Simulation summary

Task: estimate the rVV10 result for monoclinic Sn2PtS6 (C2/m).
Answer: wavenumber of the lowest-lying optical phonon at the Brillouin zone centre (negative if imaginary) 63.37 cm⁻¹